Q: What does DFT (r2SCAN) give for RbZn4(BO3)3 (No. 13)?
A: The energy separation ΔE to the next valence band is 0.00 eV.